DFT results

[HSE12s] HfZr2Se3Te3 in P3m1: electronic density of states near the Fermi level (within about 0.4 eV) = 0.136 states/eV per atom
[HSE06] hexagonal Mn4ZnGaC2 in P-6m2: electronic density of states near the Fermi level (within about 0.4 eV) = 0.267 states/eV per atom, spin polarization ratio near the Fermi energy = -4.32 %, largest single-site spin moment (m_max) = 2.977 Bohr magnetons
[HSE12s] triclinic Mg2Au9 in P-1, neutral Au monovacancy (VAu) (site 2 of 5), 33 atoms per supercell: electronic density of states near the Fermi level (within about 0.4 eV) = 0.233 states/eV per atom
[PBEsol] Cr2RhN in P-6m2, neutral N vacancy, 36-atom cell: electronic density of states near the Fermi level (within about 0.4 eV) = 0.944 states/eV per atom
[r2SCAN+D3(BJ)-ATM+SOC] tetragonal La4PdAg3 in P4/mmm, Au-for-Ag substitution (AuAg) (14-fold site), substituted fraction x = 1/12: electronic density of states near the Fermi level (within about 0.4 eV) = 0.896 states/eV per atom
[optB88-vdW] 1T-TiTe2: electronic density of states near the Fermi level (within about 0.4 eV) = 0.556 states/eV per atom
[MS-B86bl] tetragonal Co3CuAl4 in P4/mmm: electronic density of states near the Fermi level (within about 0.4 eV) = 0.380 states/eV per atom
[HSE12] tetragonal Ta3Nb4CN6 in I4mm: electronic density of states near the Fermi level (within about 0.4 eV) = 0.319 states/eV per atom
[r2SCAN] tetragonal Hf2Pd9Sn in P4/mmm, neutral Pd antisite on the Hf site (PdHf), 24 atoms per supercell: electronic density of states near the Fermi level (within about 0.4 eV) = 0.492 states/eV per atom
[PBEsol+D3(BJ)] trigonal AuCu5Sn6 in P-3m1, Sb-for-Sn substitution (SbSn) (site 2 of 3), doped with 16.7% antimony: electronic density of states near the Fermi level (within about 0.4 eV) = 0.339 states/eV per atom
[HSEsol] tetragonal Cs4O5At in I4, neutral O self-interstitial (O_i), 30 atoms per supercell (remark: doubtful: the average over energy may be far from the value at the Fermi level itself, and can even change the other way): electronic density of states near the Fermi level (within about 0.4 eV) = 0.232 states/eV per atom
[HSE06] tetragonal Rh2In2Sn in P4/mbm, Si-for-Sn substitution (SiSn), substituted fraction x = 1/6: electronic density of states near the Fermi level (within about 0.4 eV) = 0.337 states/eV per atom